According to transition-state theory on CCSD(T)//PBE0-D3(BJ), the gas-phase reaction SiH2I2 → SiI2 + H2 (remark: not checked against measurements) has a log10 of the high-pressure rate constant in s⁻¹ (200 °C) of -15.7, a log10 of the high-pressure rate constant in s⁻¹ (300 °C) of -10.5 and a log10 of the high-pressure rate constant in s⁻¹ (400 °C) of -6.9.

At the transition-state theory on ωB97M(2)//PBE0-D3(BJ) level, the gas-phase reaction Hf(iPr)(OMe)3 → HfH(OMe)3 + propene (remark: not checked against measurements) shows a log10 of the high-pressure rate constant in s⁻¹ (200 °C) of -4.1, a log10 of the high-pressure rate constant in s⁻¹ (300 °C) of -1.2 and a log10 of the high-pressure rate constant in s⁻¹ (400 °C) of 0.9.